Simulation summary

- Hf3Ti2N5 (C2/m), C_N defect (site 1 of 3), 1 in 15: PBE lattice constant a 10.43 Å, lattice constant b 3.153 Å, lattice constant c 7.715 Å, mean distance from the doped site to its 6 nearest neighbours 2.183 Å, change in volume per atom 0.471 %
- TiAl2 (Cmmm), (010) facet, 17.9 Å film: LDA surface energy 1.82 J/m2
- BeOs2Si, thin (110)-oriented layer, about 8 Å thick (on the ordered crystal's own axes), with V for the outermost Be: PBE density of states within about 0.2 eV of the Fermi level 0.686 states/eV per atom
- In5GaSe6, two-dimensional crystal: PBEsol ionization potential 5.68 eV